Sr2Ca [P-3m1] by r²SCAN+rVV10 => density 2.32 g/cm³, energy above competing phases 15 meV/atom, cohesive energy 2.02 eV/atom, states at Fermi level 0.88 per eV per atom
orthorhombic LiMn2SSe2 [#36] by DFT (r2SCAN) => density 3.65 g/cm³, cohesive energy 3.64 eV/atom, states at Fermi level 0.369 per eV per atom
orthorhombic indium monoiodide [#63] by optB86b-vdW => density 5.50 g/cm³, energy above competing phases -91 meV/atom; vs lab value: density = 5.31 g/cm³ (orthorhombic, 298 K)
tetragonal Cs2F6KNi [#139] by r²SCAN+U => density 4.47 g/cm³, energy above competing phases -25 meV/atom
monoclinic Cd5I16Mn3 [#5] by r²SCAN+rVV10 => density 4.82 g/cm³, energy above competing phases 44 meV/atom, cohesive energy 2.38 eV/atom
tetragonal AlRh2Sc [#123] by DFT (r2SCAN) => density 7.77 g/cm³, energy above competing phases 54 meV/atom, cohesive energy 5.73 eV/atom, states at Fermi level 0.27 per eV per atom
monoclinic BBaClO2 [#4] by r²SCAN+rVV10 => density 3.83 g/cm³, energy above competing phases 19 meV/atom, cohesive energy 6.06 eV/atom
cubic Rb3SbSe4 [#217] by r²SCAN+rVV10 => density 4.15 g/cm³, energy above competing phases 11 meV/atom, cohesive energy 3.03 eV/atom
cubic Al2Pa [#227] by DFT (r2SCAN) => density 8.06 g/cm³, energy above competing phases 7 meV/atom, cohesive energy 4.85 eV/atom, states at Fermi level 1.11 per eV per atom
TiAl3-type Pt3V by DFT (r2SCAN) => density 17.93 g/cm³, energy above competing phases -25 meV/atom, cohesive energy 5.95 eV/atom, states at Fermi level 0.72 per eV per atom
La2Co3 [Cmce] by DFT (r2SCAN) => density 7.56 g/cm³, energy above competing phases 21 meV/atom, cohesive energy 4.43 eV/atom, states at Fermi level 0.69 per eV per atom
VW2GaB4 [Pmmm] by DFT (r2SCAN) => density 11.17 g/cm³, energy above competing phases 132 meV/atom, cohesive energy 6.37 eV/atom, states at Fermi level 0.29 per eV per atom
ZrSiTe [P4/nmm] by r²SCAN+rVV10 => density 6.12 g/cm³, energy above competing phases -46 meV/atom, cohesive energy 5.35 eV/atom, states at Fermi level 0.21 per eV per atom; vs lab value: density = 6.309 g/cm³ (tetragonal, X-ray density from lattice parameters)
trigonal ClCoTe [#156] by r²SCAN+rVV10 => density 5.67 g/cm³, energy above competing phases 149 meV/atom, cohesive energy 3.42 eV/atom
TiNbCN [R3m] by DFT (r2SCAN) => density 6.64 g/cm³, energy above competing phases 74 meV/atom, cohesive energy 7.10 eV/atom, states at Fermi level 0.33 per eV per atom
rhombohedral Cr3Mg2ScSe8 [#166] by DFT (r2SCAN) => density 4.60 g/cm³, energy above competing phases 21 meV/atom, cohesive energy 3.94 eV/atom